pyridine adsorbed on amorphous SiO2 with 4.1 Si-CH3 per nm², coverage 0.69 per nm², intact
functional: r2SCAN+rVV10
remark: one small patch, and a learned potential made the glass
adsorption-induced deformation energy of the surface: 0.04 eV
E<sub>def</sub>(adsorbate): 0.00 eV
adsorbate-surface interaction energy relative to the deformed fragments: -0.66 eV
ΔE<sub>c</sub>,nl on adsorption (nonlocal dispersion term): -0.48 eV

RuCp2 adsorbed on bare Rh(111), coverage 1.01 per nm², intact
functional: r2SCAN+rVV10
remark: partly dissociated, with a bond stretched by over 18%; at best metastable, as a reacted form is lower in r2SCAN+rVV10
adsorption-induced deformation energy of the surface: 0.27 eV
E<sub>def</sub>(adsorbate): 5.42 eV
adsorbate-surface interaction energy relative to the deformed fragments: -7.72 eV
ΔE<sub>c</sub>,nl on adsorption (nonlocal dispersion term): -1.13 eV

atomic H adsorbed on Si(100)-(2×1), with one Cl on each dimer atom, coverage 0.85 per nm²
functional: r2SCAN+rVV10
remark: a bond of the surface opens
adsorption-induced deformation energy of the surface: 2.39 eV
adsorbate-surface interaction energy relative to the deformed fragments: -3.68 eV
ΔE<sub>c</sub>,nl on adsorption (nonlocal dispersion term): -0.05 eV
change in zero-point energy upon adsorption: 0.22 eV
highest-frequency harmonic mode of the adsorbate: 2163 1/cm

Zr(NEtMe)4 adsorbed on bare Pt(111), adsorbed as the whole molecule, 0.60 per square nanometre
functional: r2SCAN+rVV10
adsorption-induced deformation energy of the surface: 0.30 eV
E<sub>def</sub>(adsorbate): 3.11 eV
adsorbate-surface interaction energy relative to the deformed fragments: -7.75 eV
ΔE<sub>c</sub>,nl on adsorption (nonlocal dispersion term): -1.59 eV

AlMe2(OiPr) adsorbed on hydroxylated monoclinic HfO2(-111), with 2.3 terminal OH, 2.3 bridging OH and 2.3 H2O per nm², adsorbed as the whole molecule, 0.76 per square nanometre
functional: r2SCAN+rVV10
adsorption-induced deformation energy of the surface: 1.04 eV
E<sub>def</sub>(adsorbate): 1.23 eV
adsorbate-surface interaction energy relative to the deformed fragments: -4.60 eV
ΔE<sub>c</sub>,nl on adsorption (nonlocal dispersion term): -0.66 eV

hexafluoroacetylacetone (enol) adsorbed on bare monoclinic WO3(001), adsorbed as the whole molecule, 0.92 per square nanometre
functional: r2SCAN+rVV10
adsorption-induced deformation energy of the surface: 0.25 eV
E<sub>def</sub>(adsorbate): 0.46 eV
adsorbate-surface interaction energy relative to the deformed fragments: -1.76 eV
ΔE<sub>c</sub>,nl on adsorption (nonlocal dispersion term): -0.52 eV

WF<sub>6</sub> adsorbed on OH-terminated 4H-SiC(0001), with one OH on each top Si atom, adsorbed as the whole molecule, 1.02 per square nanometre
functional: r2SCAN+rVV10
remark: an idealized termination
adsorption-induced deformation energy of the surface: 0.00 eV
E<sub>def</sub>(adsorbate): 0.00 eV
adsorbate-surface interaction energy relative to the deformed fragments: -0.31 eV
ΔE<sub>c</sub>,nl on adsorption (nonlocal dispersion term): -0.21 eV

atomic H adsorbed on β-Si3N4(0001) with 6.0 F and 6.0 NH per nm², coverage 0.67 per nm²
functional: r2SCAN+rVV10
adsorption-induced deformation energy of the surface: 0.00 eV
adsorbate-surface interaction energy relative to the deformed fragments: -0.10 eV
ΔE<sub>c</sub>,nl on adsorption (nonlocal dispersion term): -0.05 eV
change in zero-point energy upon adsorption: 0.04 eV
highest-frequency harmonic mode of the adsorbate: 241 1/cm

Hf(OEt)4 adsorbed on bare Cu2O(111), coverage 0.81 per nm², intact
functional: r2SCAN+rVV10
adsorption-induced deformation energy of the surface: 1.12 eV
E<sub>def</sub>(adsorbate): 1.87 eV
adsorbate-surface interaction energy relative to the deformed fragments: -6.79 eV
ΔE<sub>c</sub>,nl on adsorption (nonlocal dispersion term): -1.04 eV

SiH(NMe2)3 adsorbed on bare amorphous InGaZnO4, adsorbed as the whole molecule, 0.86 per square nanometre
functional: r2SCAN+rVV10
remark: one small patch, and a learned potential made the glass; at best metastable, as a reacted form is lower in r2SCAN+rVV10; a bond of the surface opens
adsorption-induced deformation energy of the surface: 2.64 eV
E<sub>def</sub>(adsorbate): 3.38 eV
adsorbate-surface interaction energy relative to the deformed fragments: -8.85 eV
ΔE<sub>c</sub>,nl on adsorption (nonlocal dispersion term): -0.73 eV

SiH3(NEt2) adsorbed on bare C54-TiSi2(001), coverage 0.64 per nm², intact
functional: r2SCAN+rVV10
remark: the thin slab distorts; the surface is metastable, as it has a lower form; a bond of the surface opens
adsorption-induced deformation energy of the surface: 0.29 eV
E<sub>def</sub>(adsorbate): 3.14 eV
adsorbate-surface interaction energy relative to the deformed fragments: -5.06 eV
ΔE<sub>c</sub>,nl on adsorption (nonlocal dispersion term): -0.51 eV

B<sub>2</sub>H<sub>6</sub>(ads) on TiN(111) with oxygen termination (1 ML, next nitrogen sites) and an H:O ratio of 1:3 in the terminating layer, H being bound to O, adsorbed as the whole molecule, 1.08 per square nanometre
functional: r2SCAN+rVV10
remark: an idealized termination
adsorption-induced deformation energy of the surface: 0.00 eV
E<sub>def</sub>(adsorbate): 0.00 eV
adsorbate-surface interaction energy relative to the deformed fragments: -0.39 eV
ΔE<sub>c</sub>,nl on adsorption (nonlocal dispersion term): -0.21 eV